{"compound": "HT-PtTiGe (010) surface", "system": "7.7 Å thick film", "method": "PBEsol", "surface energy [J/m²]": 2.2}
{"compound": "SnLa (001) surface", "space_group": "Cmcm", "system": "11.0 Å thick film", "method": "PBEsol", "surface energy [J/m²]": 0.9}